r2SCAN run on AuBaGe [P6_3/mmc] (remark: the magnetic order is undecided) finished: total magnetic moment per atom = 0.05 μB/atom
r2SCAN run on LaPtZr [P4/nmm] finished: total magnetic moment per atom = 0.00 μB/atom